Calculated properties

LDA run on CdZnSeTe [P3m1], As substituting for Te (site 3 of 3), 1 in 9 finished: calculated gap between filled and empty levels = 0.000 eV